Relaxed structures from a DFT study of these cases:
- Mo(CO)6 adsorbed on a full inhibitor layer of pivalic acid (bound by tBuCOOH → C5H9O2* + ½ H2; 3.9 per nm²) on bare TiN(100)
- the reaction [C5H9O2]* + Mo(CO)6 → [C5H9O2]Mo(CO)5* + CO at a full inhibitor layer of pivalic acid (bound by tBuCOOH → C5H9O2* + ½ H2; 3.9 per nm²) on bare TiN(100)
- the reaction Mo(CO)6 → Mo(CO)5* + CO* at a full inhibitor layer of pivalic acid (bound by tBuCOOH → C5H9O2* + ½ H2; 3.9 per nm²) on bare TiN(100)
- Mo(CO)6 adsorbed on a full inhibitor layer of pivalic acid (bound by tBuCOOH → C5H9O2* + ½ H2; 3.9 per nm²), less one molecule per cell, on bare TiN(100)
- the reaction Mo(CO)6 → Mo(CO)5* + CO* at a full inhibitor layer of pivalic acid (bound by tBuCOOH → C5H9O2* + ½ H2; 3.9 per nm²), less one molecule per cell, on bare TiN(100)
- the reaction [C5H9O2]* + Mo(CO)6 → [C5H9O2]Mo(CO)5* + CO at a full inhibitor layer of pivalic acid (bound by tBuCOOH → C5H9O2* + ½ H2; 3.9 per nm²), less one molecule per cell, on bare TiN(100)

They can include metastable forms and reference structures, such as a clean host or a free molecule. Learned potentials proposed many of the starting structures, and made any amorphous part.

A slab (C36H54MoN80O18Ti80), relaxed in r2SCAN+rVV10 with the first 80 atoms held:
269
Lattice="13.3585 0 0 0 13.3585 0 0 0 30" pbc="T T F"
N 0 0 6
N 6.679 0 6
Ti 4.676 0.668 6
Ti 11.355 0.668 6
N 2.672 1.336 6
N 9.351 1.336 6
Ti 0.668 2.004 6
Ti 7.347 2.004 6
N 5.343 2.672 6
N 12.023 2.672 6
Ti 3.34 3.34 6
Ti 10.019 3.34 6
N 1.336 4.008 6
N 8.015 4.008 6
Ti 6.011 4.676 6
Ti 12.691 4.676 6
N 4.008 5.343 6
N 10.687 5.343 6
Ti 2.004 6.011 6
Ti 8.683 6.011 6
N 0 6.679 6
N 6.679 6.679 6
Ti 4.676 7.347 6
Ti 11.355 7.347 6
N 2.672 8.015 6
N 9.351 8.015 6
Ti 0.668 8.683 6
Ti 7.347 8.683 6
N 5.343 9.351 6
N 12.023 9.351 6
Ti 3.34 10.019 6
Ti 10.019 10.019 6
N 1.336 10.687 6
N 8.015 10.687 6
Ti 6.011 11.355 6
Ti 12.691 11.355 6
N 4.008 12.023 6
N 10.687 12.023 6
Ti 2.004 12.691 6
Ti 8.683 12.691 6
Ti 0 0 8.112
Ti 6.679 0 8.112
N 4.676 0.668 8.112
N 11.355 0.668 8.112
Ti 2.672 1.336 8.112
Ti 9.351 1.336 8.112
N 0.668 2.004 8.112
N 7.347 2.004 8.112
Ti 5.343 2.672 8.112
Ti 12.023 2.672 8.112
N 3.34 3.34 8.112
N 10.019 3.34 8.112
Ti 1.336 4.008 8.112
Ti 8.015 4.008 8.112
N 6.011 4.676 8.112
N 12.691 4.676 8.112
Ti 4.008 5.343 8.112
Ti 10.687 5.343 8.112
N 2.004 6.011 8.112
N 8.683 6.011 8.112
Ti 0 6.679 8.112
Ti 6.679 6.679 8.112
N 4.676 7.347 8.112
N 11.355 7.347 8.112
Ti 2.672 8.015 8.112
Ti 9.351 8.015 8.112
N 0.668 8.683 8.112
N 7.347 8.683 8.112
Ti 5.343 9.351 8.112
Ti 12.023 9.351 8.112
N 3.34 10.019 8.112
N 10.019 10.019 8.112
Ti 1.336 10.687 8.112
Ti 8.015 10.687 8.112
N 6.011 11.355 8.112
N 12.691 11.355 8.112
Ti 4.008 12.023 8.112
Ti 10.687 12.023 8.112
N 2.004 12.691 8.112
N 8.683 12.691 8.112
N -0.001 0.001 10.23
Ti 4.688 0.678 10.236
Ti 11.335 0.663 10.215
Ti 0.693 2.005 10.219
N 12.021 2.67 10.229
Ti 3.358 3.313 10.214
Ti 9.999 3.35 10.227
N 1.337 4.01 10.234
Ti 6.029 4.661 10.246
Ti 12.663 4.682 10.22
N 4.014 5.339 10.237
Ti 2 6.009 10.222
Ti 8.674 5.996 10.234
N 13.357 6.684 10.238
Ti 11.357 7.35 10.224
Ti 4.703 7.355 10.204
N 2.668 8.013 10.232
N 9.35 8.02 10.243
Ti 0.648 8.709 10.215
Ti 7.336 8.689 10.221
Ti 3.334 10.014 10.227
Ti 10.029 10.045 10.232
Ti 6.022 11.345 10.226
Ti 12.693 11.341 10.218
N 4.012 12.021 10.244
Ti 2.006 12.686 10.23
Ti 8.673 12.694 10.22
N 6.679 -0.001 10.274
N 2.68 1.326 10.25
N 9.344 1.34 10.265
Ti 7.348 2.004 10.259
N 5.353 2.669 10.274
N 8.012 4.003 10.277
N 10.679 5.349 10.256
N 6.684 6.675 10.262
N 5.339 9.353 10.253
N 12.014 9.352 10.253
N 1.337 10.69 10.263
N 8.02 10.686 10.251
N 10.687 12.028 10.258
Ti 0.023 0.003 12.212
Ti 12.037 2.684 12.223
Ti 1.334 4.016 12.217
Ti 4.001 5.341 12.22
Ti 13.351 6.674 12.228
Ti 2.663 8.013 12.211
Ti 9.361 8.03 12.227
Ti 3.987 12.007 12.232
N 4.688 0.632 12.318
N 11.398 0.693 12.26
N 0.675 2.011 12.35
N 10.039 3.324 12.294
N 3.322 3.368 12.295
N 8.671 6.05 12.315
N 4.642 7.33 12.271
N 0.678 8.655 12.308
N 7.367 8.692 12.307
N 5.981 11.33 12.306
N 12.687 11.384 12.288
N 8.69 12.693 12.261
Ti 2.674 1.342 12.361
Ti 9.344 1.338 12.371
N 7.352 1.995 12.403
Ti 5.343 2.659 12.399
Ti 8.025 4.018 12.408
N 6.001 4.678 12.371
N 12.697 4.677 12.374
Ti 10.69 5.346 12.37
N 2.001 6.012 12.384
Ti 6.678 6.692 12.372
N 11.357 7.351 12.355
Ti 5.348 9.345 12.358
Ti 12.025 9.365 12.37
N 3.326 10.007 12.361
N 10.023 10.026 12.368
Ti 1.318 10.676 12.388
Ti 8.017 10.68 12.361
Ti 10.689 12.028 12.362
N 2.003 12.686 12.373
Ti 6.683 13.329 12.406
O 9.718 1.111 14.408
O 2.939 1.51 14.373
H 12.764 2.296 14.422
O 4.935 2.537 14.447
O 8.392 4.246 14.435
O 10.401 5.244 14.396
O 6.352 6.947 14.423
O 5.344 8.948 14.392
O 12.308 9.506 14.39
O 7.892 10.948 14.354
O 10.772 12.497 14.402
O 0.968 10.486 14.452
O 6.865 12.939 14.454
H 0.142 0.098 14.771
C 10.652 0.34 14.777
H 3.246 6.362 14.882
C 5.56 7.813 14.9
C 3.922 2.021 14.993
H 11.191 2.932 15.03
C 9.357 4.834 14.993
C 13.325 9.942 15.004
C 7.43 11.94 14.989
C 12.071 2.34 15.275
H 4.627 5.348 15.383
H 3.136 8.801 15.628
C 12.962 0.057 15.728
C 11.71 0.922 15.727
C 3.948 6.145 15.697
H 8.133 6.972 15.925
H 12.725 12.374 15.922
H 12.626 2.863 16.058
H 9.876 7.221 16.118
C 4.725 7.405 16.117
H 1.13 7.833 16.053
H 12.739 7.604 16.192
H 1.666 2.207 16.42
H 9.714 11.619 16.419
H 2.843 0.02 16.48
H 0.306 0.412 16.486
C 3.824 1.96 16.513
C 9.252 5.173 16.479
H 3.356 5.789 16.545
C 9.005 6.695 16.516
C 3.747 8.508 16.484
C 13.355 9.664 16.508
H 8.831 10.108 16.514
C 7.556 11.865 16.509
H 4.604 13.293 16.457
H 8.268 0.55 16.648
H 7.189 4.516 16.559
C 0.237 8.146 16.597
H 11.198 9.436 16.631
H 6.433 10.02 16.582
H 2.561 3.708 16.673
H 11.393 5.395 16.716
H 2.049 10.374 16.71
H 5.414 11.453 16.715
H 5.956 2.299 16.776
H 4.265 9.4 16.833
C 3.754 0.471 16.878
C 2.523 2.65 16.927
O 0.577 5.105 16.915
C 8.85 11.137 16.873
H 6.556 0.368 16.979
H 4.967 3.728 17.017
C 6.373 11.023 17.005
C 11.103 0.97 17.136
H 8.34 3.319 17.117
C 8.114 4.389 17.117
H 6.293 6.26 17.093
H 11.774 11.022 17.145
C 7.527 13.261 17.118
H 10.208 1.593 17.154
C 5.008 2.65 17.179
C 10.564 4.891 17.21
C 12 9.956 17.152
C 1.096 10.443 17.226
H 10.78 3.824 17.259
C 5.61 7.074 17.318
H 3.088 8.165 17.284
H 0.836 11.499 17.303
H 8.849 7.018 17.549
H 10.831 13.331 17.488
H 0.365 7.867 17.646
H 6.192 7.941 17.636
H 11.832 1.391 17.832
H 3.77 0.348 17.964
H 2.383 2.557 18.007
H 8.975 11.128 17.959
C 0.583 5.212 18.052
H 6.403 10.951 18.096
H 7.962 4.71 18.151
H 10.482 5.265 18.234
H 4.976 6.771 18.157
H 12.016 9.624 18.193
H 1.218 10.054 18.241
H 7.732 13.205 18.19
H 4.989 2.468 18.256
O 11.439 7.44 19.84
C 12.316 6.714 19.92
O 2.591 7.864 19.941
C 1.855 6.993 19.994
Mo 0.542 5.416 20.095
O 11.883 2.939 20.218
C 12.603 3.824 20.18
C 2.145 4.151 20.332
O 3.042 3.463 20.493
C 0.439 5.623 22.138
O 0.375 5.737 23.271

A slab (C36H54MoN80O18Ti80), relaxed in r2SCAN+rVV10 with the first 80 atoms held:
269
Lattice="13.3585 0 0 0 13.3585 0 0 0 30" pbc="T T F"
N 0 0 6
N 6.679 0 6
Ti 4.676 0.668 6
Ti 11.355 0.668 6
N 2.672 1.336 6
N 9.351 1.336 6
Ti 0.668 2.004 6
Ti 7.347 2.004 6
N 5.343 2.672 6
N 12.023 2.672 6
Ti 3.34 3.34 6
Ti 10.019 3.34 6
N 1.336 4.008 6
N 8.015 4.008 6
Ti 6.011 4.676 6
Ti 12.691 4.676 6
N 4.008 5.343 6
N 10.687 5.343 6
Ti 2.004 6.011 6
Ti 8.683 6.011 6
N 0 6.679 6
N 6.679 6.679 6
Ti 4.676 7.347 6
Ti 11.355 7.347 6
N 2.672 8.015 6
N 9.351 8.015 6
Ti 0.668 8.683 6
Ti 7.347 8.683 6
N 5.343 9.351 6
N 12.023 9.351 6
Ti 3.34 10.019 6
Ti 10.019 10.019 6
N 1.336 10.687 6
N 8.015 10.687 6
Ti 6.011 11.355 6
Ti 12.691 11.355 6
N 4.008 12.023 6
N 10.687 12.023 6
Ti 2.004 12.691 6
Ti 8.683 12.691 6
Ti 0 0 8.112
Ti 6.679 0 8.112
N 4.676 0.668 8.112
N 11.355 0.668 8.112
Ti 2.672 1.336 8.112
Ti 9.351 1.336 8.112
N 0.668 2.004 8.112
N 7.347 2.004 8.112
Ti 5.343 2.672 8.112
Ti 12.023 2.672 8.112
N 3.34 3.34 8.112
N 10.019 3.34 8.112
Ti 1.336 4.008 8.112
Ti 8.015 4.008 8.112
N 6.011 4.676 8.112
N 12.691 4.676 8.112
Ti 4.008 5.343 8.112
Ti 10.687 5.343 8.112
N 2.004 6.011 8.112
N 8.683 6.011 8.112
Ti 0 6.679 8.112
Ti 6.679 6.679 8.112
N 4.676 7.347 8.112
N 11.355 7.347 8.112
Ti 2.672 8.015 8.112
Ti 9.351 8.015 8.112
N 0.668 8.683 8.112
N 7.347 8.683 8.112
Ti 5.343 9.351 8.112
Ti 12.023 9.351 8.112
N 3.34 10.019 8.112
N 10.019 10.019 8.112
Ti 1.336 10.687 8.112
Ti 8.015 10.687 8.112
N 6.011 11.355 8.112
N 12.691 11.355 8.112
Ti 4.008 12.023 8.112
Ti 10.687 12.023 8.112
N 2.004 12.691 8.112
N 8.683 12.691 8.112
N -0.001 0.001 10.241
Ti 4.688 0.681 10.227
Ti 11.345 0.685 10.233
Ti 0.672 2.012 10.238
N 12.021 2.667 10.207
Ti 3.358 3.308 10.218
N 1.339 4.008 10.239
Ti 6.026 4.661 10.247
Ti 12.658 4.653 10.242
N 4.013 5.338 10.237
Ti 2.001 6.009 10.22
Ti 8.671 5.991 10.233
N 13.356 6.681 10.234
Ti 4.704 7.354 10.202
Ti 11.356 7.351 10.216
N 2.669 8.013 10.23
N 9.347 8.018 10.242
Ti 0.652 8.716 10.21
Ti 7.334 8.691 10.224
N 12.012 9.352 10.245
Ti 3.333 10.014 10.231
Ti 10.02 10.041 10.225
Ti 6.022 11.344 10.228
Ti 12.689 11.342 10.214
N 4.011 12.021 10.244
N 10.688 12.031 10.245
Ti 2.006 12.686 10.233
Ti 8.679 12.697 10.214
N 6.682 0.002 10.259
N 2.676 1.325 10.254
N 9.349 1.34 10.275
Ti 7.352 2.013 10.26
N 5.355 2.671 10.277
Ti 10.02 3.337 10.25
N 8.018 4.002 10.284
N 10.679 5.346 10.252
N 6.684 6.675 10.261
N 5.338 9.354 10.253
N 1.336 10.693 10.268
N 8.017 10.689 10.26
Ti 0.016 0.002 12.227
Ti 1.352 4.014 12.225
Ti 4.003 5.346 12.221
Ti 13.355 6.677 12.22
Ti 2.662 8.015 12.209
Ti 9.353 8.033 12.224
Ti 3.992 12.003 12.233
N 8.69 12.694 12.246
N 4.691 0.636 12.297
N 11.39 0.669 12.288
Ti 12.051 2.691 12.309
N 10.022 3.325 12.307
N 3.327 3.363 12.31
N 12.709 4.714 12.346
N 8.672 6.05 12.316
N 4.643 7.329 12.267
N 11.354 7.354 12.34
N 0.674 8.657 12.299
N 7.365 8.698 12.313
N 5.978 11.333 12.3
N 12.682 11.38 12.287
Ti 6.688 0.006 12.369
Ti 2.675 1.328 12.376
Ti 9.373 1.319 12.401
N 0.7 1.998 12.351
N 7.356 2.001 12.404
Ti 5.334 2.664 12.413
Ti 8.035 4.01 12.424
N 6.003 4.678 12.375
Ti 10.685 5.358 12.355
N 2.004 6.015 12.382
Ti 6.681 6.686 12.369
Ti 5.349 9.335 12.356
Ti 12.01 9.363 12.353
N 3.324 10.007 12.364
N 10.013 10.023 12.363
Ti 1.309 10.677 12.4
Ti 8.013 10.696 12.379
Ti 10.688 12.022 12.352
N 2.002 12.681 12.382
O 10.615 12.309 14.343
O 6.811 13.038 14.35
O 2.962 1.448 14.397
C 12.356 3.124 14.387
O 10.441 5.271 14.366
O 6.38 6.946 14.409
O 5.32 8.918 14.394
O 12.263 9.456 14.373
O 7.763 11.011 14.414
O 9.706 0.996 14.452
O 4.917 2.546 14.467
O 8.431 4.282 14.492
O 0.926 10.424 14.459
H 3.218 6.68 14.839
C 10.353 0.033 14.948
C 5.599 7.804 14.919
C 7.116 11.958 14.94
C 3.874 2.087 15.011
C 9.415 4.877 15.002
C 13.321 9.787 14.98
H 4.448 5.452 15.211
H 12.802 0.942 15.401
O 12.688 3.56 15.39
H 1.677 7.963 15.449
H 0.079 7.202 15.55
H 4.785 10.845 15.463
C 3.877 6.291 15.621
H 4.652 12.611 15.628
H 2.39 4.064 15.688
H 12.833 12.561 15.711
H 8.035 6.927 15.882
H 9.747 7.357 15.868
H 3.448 9.045 16.021
C 12.499 0.165 16.106
C 0.795 7.845 16.074
C 5.02 11.698 16.099
H 1.452 2.666 16.219
C 4.825 7.374 16.165
C 10.974 0.15 16.338
C 6.541 11.805 16.34
C 2.322 3.278 16.445
H 3.245 5.922 16.43
C 8.979 6.795 16.403
H 11.489 8.409 16.448
C 0.145 9.209 16.384
H 6.868 9.666 16.448
H 10.755 2.299 16.475
C 3.584 2.394 16.482
C 9.376 5.307 16.474
H 11.524 5.732 16.485
H 6.496 0.592 16.617
H 5.01 4.029 16.629
H 10.783 11.372 16.563
H 2.513 0.513 16.72
H 7.448 4.358 16.727
H 1.955 10.373 16.735
H 6.304 5.941 16.827
C 4.029 8.515 16.772
C 10.503 1.408 17.047
H 1.09 7.349 17
C 7.085 10.56 17.031
H 13.013 0.355 17.051
C 4.752 3.11 17.148
C 10.776 5.232 17.096
C 12.184 8.935 17.1
H 8.168 10.618 17.149
H 4.501 11.571 17.052
H 9.419 1.394 17.173
H 5.642 2.481 17.161
H 11.091 4.199 17.246
C 5.717 6.757 17.233
C 1.036 10.099 17.247
C 10.637 12.268 17.164
C 6.819 13.065 17.162
C 3.235 1.124 17.264
C 8.383 4.474 17.271
H 4.69 9.233 17.254
H 8.776 3.473 17.447
H 2.172 3.751 17.419
H 8.89 7.205 17.413
H 11.711 9.851 17.445
H 7.881 13.173 17.383
H 4.123 0.527 17.465
H 3.35 8.122 17.531
H 0.506 11.02 17.503
H 9.605 12.284 17.513
H 6.394 7.499 17.66
H 10.965 1.472 18.034
H 10.716 5.815 18.044
H 5.094 6.365 18.04
H 12.379 8.313 17.978
H 6.636 10.457 18.023
H 11.285 12.223 18.043
H 6.285 13.013 18.114
H 2.794 1.408 18.223
H 4.491 3.354 18.181
H 8.177 4.939 18.239
H 1.287 9.585 18.178
O 0.124 2.364 18.918
C 12.781 3.239 19.154
C 13.197 6.023 19.534
O 0.784 6.67 19.488
Mo 11.589 4.788 19.747
C 10.049 3.467 20.06
O 9.233 2.705 20.306
C 10.453 6.323 20.497
O 9.847 7.168 20.972
C 12.193 4.437 21.563
O 12.545 4.236 22.641

A slab (C36H54MoN80O18Ti80), relaxed in r2SCAN+rVV10 with the first 80 atoms held:
269
Lattice="13.3585 0 0 0 13.3585 0 0 0 30" pbc="T T F"
N 0 0 6
N 6.679 0 6
Ti 4.676 0.668 6
Ti 11.355 0.668 6
N 2.672 1.336 6
N 9.351 1.336 6
Ti 0.668 2.004 6
Ti 7.347 2.004 6
N 5.343 2.672 6
N 12.023 2.672 6
Ti 3.34 3.34 6
Ti 10.019 3.34 6
N 1.336 4.008 6
N 8.015 4.008 6
Ti 6.011 4.676 6
Ti 12.691 4.676 6
N 4.008 5.343 6
N 10.687 5.343 6
Ti 2.004 6.011 6
Ti 8.683 6.011 6
N 0 6.679 6
N 6.679 6.679 6
Ti 4.676 7.347 6
Ti 11.355 7.347 6
N 2.672 8.015 6
N 9.351 8.015 6
Ti 0.668 8.683 6
Ti 7.347 8.683 6
N 5.343 9.351 6
N 12.023 9.351 6
Ti 3.34 10.019 6
Ti 10.019 10.019 6
N 1.336 10.687 6
N 8.015 10.687 6
Ti 6.011 11.355 6
Ti 12.691 11.355 6
N 4.008 12.023 6
N 10.687 12.023 6
Ti 2.004 12.691 6
Ti 8.683 12.691 6
Ti 0 0 8.112
Ti 6.679 0 8.112
N 4.676 0.668 8.112
N 11.355 0.668 8.112
Ti 2.672 1.336 8.112
Ti 9.351 1.336 8.112
N 0.668 2.004 8.112
N 7.347 2.004 8.112
Ti 5.343 2.672 8.112
Ti 12.023 2.672 8.112
N 3.34 3.34 8.112
N 10.019 3.34 8.112
Ti 1.336 4.008 8.112
Ti 8.015 4.008 8.112
N 6.011 4.676 8.112
N 12.691 4.676 8.112
Ti 4.008 5.343 8.112
Ti 10.687 5.343 8.112
N 2.004 6.011 8.112
N 8.683 6.011 8.112
Ti 0 6.679 8.112
Ti 6.679 6.679 8.112
N 4.676 7.347 8.112
N 11.355 7.347 8.112
Ti 2.672 8.015 8.112
Ti 9.351 8.015 8.112
N 0.668 8.683 8.112
N 7.347 8.683 8.112
Ti 5.343 9.351 8.112
Ti 12.023 9.351 8.112
N 3.34 10.019 8.112
N 10.019 10.019 8.112
Ti 1.336 10.687 8.112
Ti 8.015 10.687 8.112
N 6.011 11.355 8.112
N 12.691 11.355 8.112
Ti 4.008 12.023 8.112
Ti 10.687 12.023 8.112
N 2.004 12.691 8.112
N 8.683 12.691 8.112
Ti 4.687 0.678 10.231
Ti 11.334 0.657 10.212
Ti 0.689 2.002 10.216
N 12.021 2.673 10.229
Ti 3.361 3.308 10.213
Ti 9.998 3.349 10.226
N 1.338 4.007 10.237
Ti 6.037 4.661 10.243
Ti 12.673 4.704 10.245
N 4.01 5.338 10.233
Ti 1.971 6.019 10.237
Ti 8.669 6.002 10.236
N 13.356 6.685 10.21
Ti 11.383 7.344 10.243
Ti 4.703 7.354 10.2
N 2.667 8.012 10.234
N 9.354 8.02 10.246
Ti 0.642 8.684 10.234
Ti 7.332 8.69 10.219
N 5.336 9.355 10.249
Ti 3.327 10.014 10.228
Ti 10.028 10.047 10.236
Ti 6.025 11.345 10.222
Ti 12.695 11.338 10.224
N 4.012 12.019 10.241
Ti 2.007 12.689 10.227
Ti 8.679 12.695 10.219
N -0.001 13.356 10.23
N 6.68 0 10.269
N 2.68 1.326 10.252
N 9.344 1.342 10.26
Ti 7.344 2.007 10.257
N 5.354 2.67 10.275
N 8.015 4.005 10.281
N 10.679 5.35 10.256
N 6.682 6.677 10.265
N 12.015 9.351 10.262
N 1.335 10.685 10.267
N 8.022 10.688 10.25
N 10.689 12.026 10.267
Ti 0.027 0.001 12.21
Ti 12.033 2.678 12.226
Ti 1.343 3.996 12.218
Ti 4.003 5.334 12.206
Ti 2.672 8.012 12.219
Ti 9.358 8.027 12.229
Ti 3.985 12.007 12.228
N 4.69 0.63 12.307
N 11.393 0.693 12.258
N 0.678 2.002 12.349
N 10.032 3.328 12.297
N 3.326 3.359 12.305
N 2.036 5.996 12.346
N 8.665 6.054 12.318
Ti 0 6.656 12.327
N 4.642 7.335 12.26
N 11.335 7.36 12.349
N 0.686 8.672 12.304
N 7.363 8.695 12.313
N 5.983 11.331 12.296
N 12.686 11.385 12.303
N 8.697 12.694 12.259
Ti 2.682 1.333 12.371
Ti 9.335 1.341 12.369
N 7.349 1.998 12.401
Ti 5.344 2.653 12.41
Ti 8.024 4.028 12.414
N 12.685 4.64 12.353
N 6.001 4.68 12.373
Ti 10.683 5.345 12.36
Ti 6.661 6.705 12.378
Ti 5.347 9.36 12.35
Ti 12.02 9.364 12.384
N 3.324 10.011 12.36
N 10.024 10.03 12.376
Ti 1.317 10.666 12.403
Ti 8.029 10.681 12.357
Ti 10.695 12.05 12.38
N 2.003 12.683 12.371
Ti 6.684 13.332 12.393
O 9.629 1.13 14.377
O 2.955 1.468 14.391
H 12.813 2.1 14.439
O 10.418 5.279 14.387
C 0.099 6.157 14.411
O 6.218 6.981 14.437
O 5.312 9.031 14.387
O 12.31 9.472 14.397
O 7.892 10.955 14.354
O 6.83 12.929 14.403
O 4.938 2.516 14.451
O 8.392 4.318 14.479
O 0.952 10.486 14.468
O 10.847 12.614 14.466
H 11.254 2.992 14.699
C 10.577 0.428 14.846
H 3.484 6.207 14.765
H 2.788 7.849 14.897
C 5.478 7.891 14.911
C 3.903 2.048 15.005
C 9.356 4.939 14.997
C 13.291 9.974 15.022
C 7.308 11.896 14.961
C 12.042 2.393 15.165
O 0.218 5.617 15.412
C 3.291 7.04 15.446
H 13.209 13.249 15.526
H 8.015 7.104 15.762
H 9.754 7.463 15.822
C 11.469 1.15 15.869
H 12.551 3.031 15.892
H 3.266 4.379 16.04
H 1.828 3.34 16.06
C 4.582 7.55 16.106
H 2.601 6.681 16.212
C 8.934 6.94 16.323
H 3.82 9.561 16.332
H 5.037 11.356 16.304
C 12.618 0.292 16.356
C 9.249 5.437 16.443
H 5.385 5.564 16.361
H 7.039 9.611 16.446
C 3.688 2.29 16.499
C 2.788 3.539 16.542
H 12.716 7.79 16.534
C 13.21 9.905 16.547
H 11.393 11.136 16.474
C 7.163 11.779 16.471
H 5.439 13.065 16.469
H 2.022 0.915 16.604
H 7.223 4.757 16.628
H 11.412 5.733 16.583
H 1.099 8.118 16.623
H 7.843 0.477 16.689
H 9.774 2.193 16.735
H 5.541 3.388 16.736
H 11.101 9.431 16.729
H 8.658 10.234 16.743
C 5.699 12.064 16.805
H 0.853 11.824 16.878
H 9.107 12.608 16.883
H 13.277 0.893 16.987
C 5.179 6.447 16.963
C 0.116 8.45 16.954
C 4.238 8.769 16.952
C 11.775 10.251 16.98
H 1.908 10.429 16.964
C 7.6 10.398 16.951
H 12.261 12.816 16.952
C 2.939 1.127 17.148
C 10.635 1.611 17.063
C 8.063 12.847 17.094
H 3.537 0.217 17.166
H 5.659 1.699 17.204
C 5.005 2.572 17.214
C 8.149 4.702 17.189
C 10.598 5.292 17.152
C 0.909 10.79 17.204
H 8.39 3.646 17.322
H 10.838 4.246 17.341
H 8.812 7.371 17.322
H 6.111 6.773 17.426
H 5.114 9.159 17.47
H 2.598 3.821 17.58
H 10.282 0.772 17.66
H 11.263 2.226 17.712
H 3.497 8.49 17.705
H 4.482 6.171 17.758
H 5.533 11.995 17.883
H 0.081 8.374 18.043
H 7.439 10.315 18.029
H 10.524 5.908 18.081
H 11.743 10.406 18.062
H 2.685 1.388 18.178
H 7.99 5.145 18.175
H 7.93 12.867 18.179
H 4.809 2.839 18.255
H 0.787 10.758 18.29
O 0.232 3.232 19.134
C 12.658 3.845 19.392
C 9.819 3.261 19.883
Mo 11.007 4.933 19.92
O 9.159 2.33 19.955
C 12.177 6.591 20.151
O 12.832 7.499 20.388
C 9.377 6.035 20.485
O 8.478 6.644 20.845
C 11.363 4.54 21.794
O 11.576 4.313 22.902
